| formula | space group | system | method | remark | result |
|---|---|---|---|---|---|
| Ca3Mg3Zn2 | P-62m | - | PBEsol | - | bulk modulus B_0 29 GPa |
| Ga3 In1 N4 | R3m | - | GFN1-xTB (tight binding) | without LO-TO splitting | highest optical phonon frequency at Γ 510 cm-1 |
| Ni1 V1 | Pm-3m | - | MS-B86bl | - | magnetization M 1.17 Bohr magnetons per atom |
| Cs3 O2 P1 S2 | Imm2 | - | PBE0-1/3 | - | computed bandgap energy 5.52 eV |
| Ge1 Rb2 Se4 Zn1 | I-42m | -1% (100) biaxial strain | r2SCAN+rVV10 | - | computed direct gap E_g,dir 2.380 eV |
| Mg1 N2 Zr1 | R-3m | - | PET-OMAD-S (machine-learned potential) | - | Debye characteristic temperature from elastic data 725.1 K |
| Al4 B1 P5 | R3m | same cell size and shape as Al4BAs5 | r²SCAN | - | nearest-neighbor distance averaged over all atoms 2.329 angstrom; average distance from the P site to the atoms in its nearest-neighbour shell 2.392 angstrom |
| Mo1 Se4 W1 | R3m | - | rVV10 | without LO-TO splitting | highest optical phonon frequency at Γ 330 cm-1 |